At the RPBE//rev-vdW-DF2 level, an atomic O adlayer on N-terminated ε-TaN(10-11) (slab area 1.12 × 10⁻¹⁴ cm² per cell) (remark: not checked against measurements; the surface itself rearranges; lies above a mixture of thinner and denser layers in rev-vdW-DF2) shows a ΔEf per adsorbate at 14.3 nm^-2 vs. O2(g), mean of -2.59 eV.